We ran r2SCAN on a (001)-oriented TaMn2Ba4SbO11F surface [Cmc21] (remark: may be polar) and found that its specific surface energy is 1.1 J/m^2.

We ran r2SCAN on a (010)-oriented VCr4CuS8 surface [Pmma] (remark: may be polar) and found that its specific surface energy is 0.9 J/m^2.